At the r²SCAN level, Sn at the symmetric Σ9 (114)[1-10] tilt GB in Mo (bcc) (on Mo sites, solute coverage 1.19 atoms/nm²) shows a shortest Sn-Mo distance of 2.81 Å, a Bader charge of the Sn solute of -0.05 e and an expansion normal to the boundary, relative to the clean one of 0.05 Å.